Calculated properties

1. In2MnTeO8 in Cmmm, No. 65, (100) facet, 9.9 Å film: r²SCAN electron work function 7.09 eV
2. Pd2Au2Ag3 in C2/m, No. 12, (110) facet, 3.7 Å film: HSE electron work function 4.44 eV